DFT results

am-SiO2 with a surface OH concentration of 4.1 per nm², surface O atom (bonded to Si, and to Si of the adsorbate; 0.4 Å below the adsorbate-free surface's top heavy atom) beside the adsorbed product of the step O-H* + SiH(NMe2)3 → O-SiH(NMe2)2* + HNMe2, adsorption density 0.69 nm⁻² by r2SCAN ΔSCF on r2SCAN+rVV10 geometries (remark: its lab check passed, but had no case like this; one small patch, and a learned potential made the glass; the surface is metastable, as it has a lower form; the product may have lower forms) -> O 1s BE (vs. E_vac of the adsorbate-free surface, one-point calibration to experiment) 538.03 eV, O 1s chemical shift referenced to the substrate's own O 1s line -0.18 eV, initial-state component of the O 1s binding energy shift with respect to the substrate line -0.17 eV, final-state term of ΔEB(O 1s) relative to the substrate peak -0.01 eV
am-HfO2 with a surface OH concentration of 6.7 per nm², surface O atom (bonded to 2 Hf; accepting an H bond from N; 1.4 Å below the adsorbate-free surface's top heavy atom) beside reacted Hf(NMe2)4 (turned into C8H25HfN4 (with H from the slab, on Hf and O)), adsorption density 0.84 nm⁻² by r2SCAN ΔSCF on r2SCAN+rVV10 geometries (remark: its lab check passed, but had no case like this; one small patch, and a learned potential made the glass; other products may be lower) -> O 1s BE (vs. E_vac of the adsorbate-free surface, one-point calibration to experiment) 534.23 eV, O 1s chemical shift referenced to the substrate's own O 1s line -0.12 eV, initial-state component of the O 1s binding energy shift with respect to the substrate line -0.12 eV, final-state term of ΔEB(O 1s) relative to the substrate peak 0.00 eV
hydroxyl-covered (0001) face of alpha-Al2O3 bearing 15.3 bridged OH groups per square nanometre, O atom (in C9H21O3Ti; bonded to C and Ti; accepting an H bond from O; one of 3 alike) of the adsorbed product of the step O-H* + Ti(OiPr)4 → O-Ti(OiPr)3* + iPrOH, adsorption density 0.73 nm⁻² by PBEsol ΔSCF on r2SCAN+rVV10 geometries (remark: its lab check passed, but had no case like this; the product may have lower forms) -> O 1s BE (vs. E_vac of the adsorbate-free surface, one-point calibration to experiment) 535.00 eV, O 1s chemical shift referenced to the substrate's own O 1s line 0.66 eV